Computed values

- CH$_{3}$Cl on the (211) surface of rhodium: rev-vdW-DF2 (remark: this method missed its lab check) surface binding energy of the adsorbate, E$_{b}$ (negative if bound) -0.86 eV, formation energy taking CH$_{4}$(g), HCl(g) and H$_{2}$(g) as reference states -0.02 eV
- gas-phase reaction AlBr2Cl → AlBrCl + Br: RPBE//PBE0-D3(BJ) (remark: not checked against measurements) molar enthalpy of reaction at 298 K 366.7 kJ mol⁻¹